Computed values

| Formula | Symmetry | System | Method | Volume per atom [Å3/atom] |
|---|---|---|---|---|
| monoclinic CoNi₄Si₁₀ | C2/m, #12 | -0.5% isotropic strain within the (001) plane | MACE-MPA-0 (machine-learned potential) | 13.3 |
| orthorhombic Pb₄Sn₂P₂O₁₃ | Imm2, #44 | - | PBEsol | 12.4 |